Computed values

[r²SCAN+U] Mn2MoO2(BO3) in #55: calculated density = 4.97 g/cm^3, decomposition energy ΔEd (compound minus competing phases) = -26 meV/atom
[PBE] Ca2MnTaO6 in P21/c: calculated density = 5.76 g/cm^3, decomposition energy ΔEd (compound minus competing phases) = 16 meV/atom, cohesive energy = 6.16 eV/atom, electronic density of states at the Fermi level N(EF) = 0.14 per eV per atom [expt.: CaMn0.5Ta0.5O3 (alloy, orthorhombic perovskite, Pnma): density = 5.811 g/cm³ (X-ray density)]
[r²SCAN+D4] SbOCl3 in #217: calculated density = 3.45 g/cm^3
[PBE] CsTlBa2I6 in R3: calculated density = 4.00 g/cm^3, decomposition energy ΔEd (compound minus competing phases) = 12 meV/atom, cohesive energy = 2.97 eV/atom
[r²SCAN+U+rVV10] Ni4CrCl10 in #58: calculated density = 3.65 g/cm^3, decomposition energy ΔEd (compound minus competing phases) = 65 meV/atom
[r²SCAN+U+rVV10] Hg3CrO2F6 in #166: calculated density = 8.00 g/cm^3, decomposition energy ΔEd (compound minus competing phases) = 11 meV/atom
[r2SCAN] SiPN3 in #9: calculated density = 2.99 g/cm^3, decomposition energy ΔEd (compound minus competing phases) = 8 meV/atom, cohesive energy = 5.30 eV/atom
[rev-vdW-DF2] CsSnF3 in Pmmn: calculated density = 4.19 g/cm^3
[r²SCAN+U] NiMn2Cl6 in Pnnm: calculated density = 3.28 g/cm^3
[r²SCAN+rVV10] CsV2NSe2 in #123: calculated density = 5.46 g/cm^3, decomposition energy ΔEd (compound minus competing phases) = 57 meV/atom, cohesive energy = 4.72 eV/atom, electronic density of states at the Fermi level N(EF) = 0.36 per eV per atom
[optB88-vdW] NbHSe2 in #194: calculated density = 6.05 g/cm^3
[r²SCAN+U] CoInF6 in #2: calculated density = 4.57 g/cm^3, decomposition energy ΔEd (compound minus competing phases) = 9 meV/atom